DFT results

Task: estimate the HSE result for a Si dangling bond (backed by three Si, a model of the Pb1 centre) with B in place of the Si near the interface of SiO2/Si(001) (0.7 Å on the silicon side of interface no. 2) (remark: one site in one model; shallow levels aren't counted).
Answer: equilibrium trap charge state with E_F at E_v of Si 0.00 e and most stable charge state for a Fermi level at the Si conduction-band edge -1 e

Q: What does TASK give for a near-interface Si DB (back bonds to 2 Si + 1 O) in HfO2/SiO2/Si(001) model 2 (0.6 Å below the upper SiO2/Si(001) interface (interface 1), in the Si) (remark: one site in one model; shallow levels aren't counted)?
A: The equilibrium trap charge state with E_F at E_v of Si is 0.00 e and the most stable charge state for a Fermi level at the Si conduction-band edge is -1 e.